Computed values

We ran r²SCAN+rVV10 on Cs1 Cu1 Mg2 Te3 (Ama2, #40) and found that its density is 4.49 g/cm³, its energy above competing phases is 104 meV/atom and its cohesive energy is 3.13 eV/atom. We ran DFT (r2SCAN) on Cu2 Pd1 Se4 W1 (P4̄2m, #111) and found that its density is 6.65 g/cm³, its energy above competing phases is 9 meV/atom and its cohesive energy is 4.13 eV/atom. We ran DFT (r2SCAN) on RbThAu4 (P6/mmm) and found that its density is 10.96 g/cm³, its energy above competing phases is 13 meV/atom, its cohesive energy is 3.95 eV/atom and its states at Fermi level is 0.56 per eV per atom. We ran r²SCAN+rVV10 on AgAsOF4 (I-4) and found that its density is 4.95 g/cm³, its energy above competing phases is 104 meV/atom and its cohesive energy is 3.55 eV/atom. When Ag1 S1 (P6̄m2, #187) is calculated with DFT (r2SCAN), the density is 5.24 g/cm³, the energy above competing phases is 44 meV/atom, the cohesive energy is 2.97 eV/atom and the states at Fermi level is 0.31 per eV per atom. When Au3 Ba2 Zn1 (P6̄m2, #187) is calculated with DFT-PBE, the density is 8.87 g/cm³, the energy above competing phases is -4 meV/atom, the cohesive energy is 2.99 eV/atom and the states at Fermi level is 0.65 per eV per atom. We ran r²SCAN+rVV10 on Cd1 Cs1 La1 Te3 (Cmcm, #63) and found that its density is 5.40 g/cm³, its energy above competing phases is -20 meV/atom and its cohesive energy is 3.68 eV/atom. Experimentally, Cd1 Cs1 La1 Te3 (Cmcm) has a density of 5.404 g/cm³ (orthorhombic, calculated from X-ray cell). When berlinite (aluminium phosphate) is calculated with DFT (r2SCAN), the density is 2.62 g/cm³, the energy above competing phases is -81 meV/atom and the cohesive energy is 5.90 eV/atom. Measurements on it find a density of 2.57 g/cm³ (berlinite). We ran DFT (r2SCAN) on O6 Pb1 Sr1 Ti2 (I4mm, #107) and found that its density is 6.56 g/cm³, its energy above competing phases is 8 meV/atom and its cohesive energy is 6.09 eV/atom. We ran r²SCAN+rVV10 on TlLuTe2 (R-3m) and found that its density is 7.94 g/cm³, its energy above competing phases is -51 meV/atom and its cohesive energy is 4.12 eV/atom. As measured, TlLuTe2 (R-3m) has a density of 7.73 g/cm³ (α-NaFeO2 type, X-ray density). When Cl2 In1 Tl1 (Pmmn, #59) is calculated with r²SCAN+rVV10, the density is 5.57 g/cm³ and the cohesive energy is 3.00 eV/atom. When B1 Be22 Hf6 (Fm3̄m, #225) is calculated with DFT (r2SCAN), the density is 6.87 g/cm³, the energy above competing phases is 146 meV/atom, the cohesive energy is 4.55 eV/atom and the states at Fermi level is 0.31 per eV per atom. When B1 O3 Rh1 (P6₃/m, #176) is calculated with DFT (r2SCAN), the density is 5.23 g/cm³, the energy above competing phases is 170 meV/atom and the cohesive energy is 5.62 eV/atom. When Tc2Be (I4/mcm) is calculated with DFT (r2SCAN), the density is 9.56 g/cm³, the cohesive energy is 5.73 eV/atom and the states at Fermi level is 0.533 per eV per atom. When Mg4 P6 Rh7 (Im3̄m, #229) is calculated with DFT (r2SCAN), the density is 6.89 g/cm³, the energy above competing phases is -12 meV/atom, the cohesive energy is 4.68 eV/atom and the states at Fermi level is 0.26 per eV per atom. We ran r²SCAN+rVV10 on Hg6 Sr1 Te1 (Cmcm, #63) and found that its density is 10.45 g/cm³, its cohesive energy is 1.56 eV/atom and its states at Fermi level is 0.19 per eV per atom.